Computed values

DFT-PBEsol gives the band of the antisymmetric O-H stretch of hydrogen-bonded OH2 bonded to La (one mode per cell) at the reacting site before the step La-O-H* + HfCl4 → La-O-HfCl3* + HCl (earlier: LaCp3 binds at O-H and loses Cp as CpH, then H2O replaces the grafted group's Cp with OH, releasing CpH (twice)) on α-cristobalite SiO2(101) with 4.9 single silanols per nm² (1.6 nm² cell) (remark: other bonds also changed, which the equation doesn't show) a mean length of the stretching bonds of 0.987 Å.
rev-vdW-DF2 gives the band of the antisymmetric Hf-Cl stretch of Cl bonded to Hf (mixed with the Hf-N stretch of NH2 bonded to Hf and Si; one mode per cell) at the reacting site after the step N-H* + HfCl4 → N-HfCl3* + HCl on a-Si3N4 with NH2 and NH surface densities of 4.3 and 4.3 nm⁻² (1.2 nm² surface cell) (remark: one small patch, and a learned potential made the glass; the product may have lower forms) a mean length of the stretching bonds of 2.349 Å.
rev-vdW-DF2 predicts that the band of the O-H stretch of hydrogen-bonded OH bonded to two Al (the lower in wavenumber of 2 such; 2 modes per cell) at the reacting site before the step O-SiMe3* + TiCl4 → O-TiCl3* + SiMe3Cl (earlier: SiMe3(NMe2) binds at O-H and loses NMe2 as HNMe2) on hydroxylated (0001) surface of α-Al2O3 at a bridging OH coverage of 15.3 nm⁻² (1.4 nm² surface cell) has a mean length of the stretching bonds of 0.985 Å.
r²SCAN+rVV10 predicts that the band of the Al-O stretch of OH bonded to Al and In (mixed with the Al-O stretch of O bonded to Al and two Zn; one mode per cell) at the reacting site after the step O-H* + O-AlCl2* → (O)2AlCl* + HCl (earlier: AlCl3 monomer binds at O-H and loses Cl as HCl) on InGaZnO4 (amorphous, surface OH: 6.9 nm⁻²) (1.2 nm² surface cell) (remark: one small patch, and a learned potential made the glass; other bonds also changed, which the equation doesn't show; the product may have lower forms) has a mean length of the stretching bonds of 1.764 Å, a Cartesian force constant between the bond's two atoms (along the bond) of 15.8 eV/Å² and a share of the named motion in the band of 67 %.
r²SCAN+rVV10 predicts that the band of the Si-O stretch of O bonded to Hf and Si (one mode per cell) at the reacting site after the step O-H* + Si(nPr)Cl3 → O-Si(nPr)Cl2* + HCl on hydroxylated m-HfO2(-111) surface (OH coverage: 2.3 nm⁻² terminal, 2.3 nm⁻² bridging) (1.3 nm² surface cell) (remark: the product may have lower forms) has a mean length of the stretching bonds of 1.642 Å and a Cartesian force constant between the bond's two atoms (along the bond) of 22.6 eV/Å².
DFT-PBEsol gives the band of the antisymmetric Hf-O stretch of O bonded to C and Hf (mixed with the O-C stretch of CH3 bonded to O; one mode per cell) at the reacting site after the step Si-H* + Hf(OMe)4 → Si-Hf(OMe)3* + MeOH on H-passivated Si(100)-2×1 surface made up of H–Si–Si–H dimers (1.2 nm² surface cell) (remark: the product may have lower forms) a mean length of the stretching bonds of 1.902 Å.
r²SCAN+rVV10 gives the band of the S-C stretch of CH2 bonded to C and S (one mode per cell) at the reacting site after the step EtSH → SEt* + H* (EtSH dissociates at a bond to H) on pristine W(110) slab (1.1 nm² surface cell) (remark: the product may have lower forms) a mean length of the stretching bonds of 1.849 Å and a Cartesian force constant between the bond's two atoms (along the bond) of 7.2 eV/Å².
r²SCAN+rVV10 gives the band of the antisymmetric N-C stretch of CH3 bonded to N (mixed with the rock of CH3 bonded to N; the higher in wavenumber of 2 such; one mode per cell) at the reacting site after the step SiMe3(NMe2) → SiMe3* + NMe2* on pristine Rh(111) slab (1.0 nm² surface cell) (remark: the product may have lower forms) a mean length of the stretching bonds of 1.466 Å, a Cartesian force constant between the bond's two atoms (along the bond) of 17.8 eV/Å² and a share of the named motion in the band of 56 %.